{"formula": "SnGa2Pt9", "sg": "P4/mmm", "xc": "r2SCAN", "Re ε_r at 633 nm wavelength": 9.7, "Im(ε) at 633 nm": 50}